The H$_{\mathrm{i}}$-Zr$_{\mathrm{Al}}$ complex in aluminum nitride (charge -1, spin 1/2, about Cs symmetry, nucleus: Al with 4 N at 1.81 to 1.90 Å, 3.23 Å from the atom with the most spin, mean of 2 alike) was studied in HSE06 (remark: the isotropic part lacks core polarization), where its smallest-magnitude principal component of A(²⁷Al) equals 49.6 MHz, its intermediate-magnitude principal value of the ²⁷Al hyperfine tensor equals 49.9 MHz and its aluminum-27 A-tensor principal value with the largest magnitude equals 57.4 MHz.
Within HSE06, F on O's site next to Zn on Al's site in α-Al2O3 (space group R-3c) (charge -1, spin 1/2, about C1 symmetry, nucleus: Al with 6 O at 1.85 to 1.98 Å, 4.71 Å from the atom with the most spin) (remark: this charge is never the stable one; the isotropic part lacks core polarization) is found to have a smallest-magnitude principal component of A(²⁷Al) of 42.1 MHz, an intermediate-magnitude principal value of the ²⁷Al hyperfine tensor of 42.2 MHz and an aluminum-27 A-tensor principal value with the largest magnitude of 47.0 MHz.